First-principles data

r2SCAN+rVV10 predicts that monoclinic ZnMgSiO₄ [#8] (remark: doubtful: it includes the strain energy of another functional's geometry) has a ΔHf of -2.49 eV per atom.
r²SCAN predicts that Cs2YInI6 [P4/mmm] has a ΔHf of -1.56 eV per atom.
PBEsol gives monoclinic In₂Ag₄Ca₃ [#12] a ΔHf of -0.34 eV per atom.
HSE06 predicts that rhombohedral RhKS₂ [#160] has a ΔHf of -0.97 eV per atom.
RPA@r2SCAN predicts that rhombohedral GaPdCaGe [#160] has a ΔHf of -0.55 eV per atom.
r²SCAN gives monoclinic ordered MgTe₀.₅Se₂.₅ [#15] a ΔHf of -0.59 eV per atom.
LDA gives WPt2SSe5 [P3m1] (remark: doubtful: it includes the strain energy of another functional's geometry) a ΔHf of -0.33 eV per atom.
optPBE-vdW predicts that rhombohedral SnMnAgTlI₆ [#146] has a ΔHf of -0.70 eV per atom.
HSE06 predicts that rhombohedral ordered In₀.₁₂₅Sc₀.₈₇₅N [#166] (remark: doubtful: it includes the strain energy of another functional's geometry) has a ΔHf of -1.82 eV per atom.
SOGGA predicts that tetragonal NbSiSe [#129] (remark: doubtful: it includes the strain energy of another functional's geometry) has a ΔHf of -0.77 eV per atom.
SevenNet-l3i5 (machine-learned potential) predicts that KLi3Ta4O12 [Im-3] has a ΔHf of -2.67 eV per atom.
PET-OMAD-S (machine-learned potential) gives Li2Ba2AsBi [Ama2] a ΔHf of -0.91 eV per atom.
r²SCAN gives monoclinic Zn₂Au₂LaIn [#12] a ΔHf of -0.53 eV per atom.
HSE06 gives Rb2CuBrCl2I [Amm2] (remark: not the ground state) a ΔHf of -1.36 eV per atom.
r2SCAN+rVV10 predicts that tetragonal Ni₆CoZr [#123] has a ΔHf of -0.14 eV per atom.
r2SCAN-L gives Ag4Co [Ibam] (remark: doubtful: it includes the strain energy of another functional's geometry) a ΔHf of 0.27 eV per atom.